r2SCAN gives a small electron polaron in ZnInAlO4 (#63) (remark: no self-trapped carrier was found) a polaron binding energy of 0.00 eV.